First-principles data

| crystal | case | method | remark | result |
|---|---|---|---|---|
| the reaction HI* → H* + I* on Mo(110) precovered with 6.2 Br per nm² | 1.12 nm² cell | RPBE//rev-vdW-DF2 | the saddle is mainly another motion than the bond's breaking | E_TS − E(separately adsorbed products) 2.22 eV |
| Si2H6* + Cl* → SiH3SiH2* + HCl* on CoSi2(111) (Si termination, precovered with 9.0 Cl per nm²) | lateral cell area: 1.12 nm² | rev-vdW-DF2 | this method missed its lab check on clean surfaces' barriers; the surface itself rearranges; the layer rearranges into a higher form than its reference, and a lower one may exist; an adsorbed state may be short-lived; the barrier may be too high, as the path starts above the reactants' lowest state; may include a further rebuilding of the surface | E_TS − E(separately adsorbed products) 1.58 eV |
| the reaction SiH2I2* → SiH2I* + I* on Si-terminated tetragonal WSi2(112) precovered with 6.4 Br per nm² | 1.24 nm² cell | optB88-vdW//rev-vdW-DF2 | the same calculation in rev-vdW-DF2 missed its lab check on clean surfaces' barriers; the surface itself rearranges; the layer rearranges into a higher form than its reference, and a lower one may exist; the layer has a lower arrangement that the search missed | E_TS − E(separately adsorbed products) 1.59 eV |
| SiHCl3* dissociation to SiHCl2* + Cl* over I-precovered (5.9 nm⁻²), Si-terminated C54-TiSi2(111) | lateral cell area: 1.36 nm² | optB88-vdW//rev-vdW-DF2 | the same calculation in rev-vdW-DF2 missed its lab check on clean surfaces' barriers; the surface itself rearranges; an adsorbed state may be short-lived; the layer has a lower arrangement that the search missed; only an estimate, as no saddle converged | E_TS − E(separately adsorbed products) 1.54 eV |
| surface reaction N2H4(ads) → 2 NH2(ads) on Ir(111) with 1.9 preadsorbed Cp ligands per nm² | lateral cell area: 1.61 nm² | optB88-vdW//rev-vdW-DF2 | the same calculation in rev-vdW-DF2 missed its lab check on clean surfaces' barriers; the layer rearranges into a lower form than its reference; the layer has a lower arrangement that the search missed | E_TS − E(separately adsorbed products) 1.28 eV |
| Si3H8(a) → SiH3SiHSiH3(a) + H(a) on Si-terminated Mo3Si(110) predosed to a coverage of 8.9 Cl atoms/nm² | lateral cell area: 1.35 nm² | r²SCAN+rVV10//rev-vdW-DF2 | the same calculation in rev-vdW-DF2 missed its lab check on clean surfaces' barriers; the layer rearranges into a higher form than its reference, and a lower one may exist; the saddle has no imaginary mode on a rigid slab; the barrier may be too low, as DFT didn't follow the whole path; the saddle is mainly another motion than the bond's breaking | E_TS − E(separately adsorbed products) 2.09 eV |
| reaction NiCl* → Ni* + Cl* on Ni-terminated δ-Ni2Si(100) (axes b < a < c) precovered with 15.3 Si per nm² | lateral cell area: 1.05 nm² | r²SCAN+rVV10//rev-vdW-DF2 | the same calculation in rev-vdW-DF2 missed its lab check on clean surfaces' barriers; the barrier may be far too high, as the path may not begin at the reactant's lowest pose | E_TS − E(separately adsorbed products) 0.91 eV; ΔE_a,app (covered − clean), with gas-phase reference states 0.27 eV |
| reaction SiN(CH3)2* → N(CH3)2* + Si* on Ru/Si-terminated CsCl-type RuSi(110) precovered with 6.2 C per nm² | lateral cell area: 0.97 nm² | r²SCAN+rVV10//rev-vdW-DF2 | the same calculation in rev-vdW-DF2 missed its lab check on clean surfaces' barriers; the surface itself rearranges; the saddle has no imaginary mode on a rigid slab; the layer rearranges into a higher form than its reference, and a lower one may exist; may include a further rebuilding of the surface; the barrier may be too low, as DFT didn't follow the whole path; the saddle is mainly another motion than the bond's breaking | E_TS − E(separately adsorbed products) 1.44 eV |
| conversion of adsorbed Si2H6 to 2 SiH3 adsorbates on acac/Ru(0001) at a surface ligand density of 2.5 nm⁻² | 1.59 nm² cell, acac: acetylacetonate | RPBE//rev-vdW-DF2 | the top lies below the separated reactants or products | E_TS − E(separately adsorbed products) 0.04 eV |
| SiH2I2* dissociation to SiH2I* and I* on the Ni/Si-terminated NiSi(111) surface at a preadsorbed Ni coverage of 7.8 nm⁻² | lateral cell area: 1.16 nm² | rev-vdW-DF2 | this method missed its lab check on clean surfaces' barriers; a bond is so stretched that an adsorbate may be little more than its pieces; the path may rise further; only an estimate, as no saddle converged; further bonds break past the saddle | E_TS − E(separately adsorbed products) 0.38 eV |
| the reaction Si3H8* → SiH3SiHSiH3* + H* on Si-terminated IrSi(011) (axes b < a < c) precovered with 8.9 Cl per nm² | 1.57 nm² cell | r²SCAN+rVV10//rev-vdW-DF2 | the same calculation in rev-vdW-DF2 missed its lab check on clean surfaces' barriers; the layer rearranges into a higher form than its reference, and a lower one may exist | E_TS − E(separately adsorbed products) 1.88 eV |
| cleavage of Si3H8* into SiH3SiH2SiH2* + H* on a tetragonal MoSi2(112) slab terminated by Si and pre-covered by 1.8 C6H6 per nm² | lateral cell area: 1.65 nm² | optB88-vdW//rev-vdW-DF2 | the same calculation in rev-vdW-DF2 missed its lab check on clean surfaces' barriers; an adsorbed state may be short-lived | E_TS − E(separately adsorbed products) 1.49 eV |